Calculated properties

* half-Heusler ScPdSb in F-43m: the RPA on a second structure type (on r2SCAN's orbitals) relative energy of the PbFCl-type form by the RPA 124 meV per atom, absolute RPA energy difference from the PbFCl-type form 124 meV per atom